Rh_2/IrO2(110) (clean surface), lowest heaped or upright form | r2SCAN+rVV10 (remark: the thin slab distorts) | shortest Rh-Rh internuclear distance in the cluster 2.24 Å | closest contact with a surface O atom 2.02 Å | Q_Bader of the cluster 0.76 e | total Hirshfeld spin moment of the cluster 3.5 μ_B | adhesion energy relative to the free cluster frozen in its supported geometry (positive = bound) 2.81 eV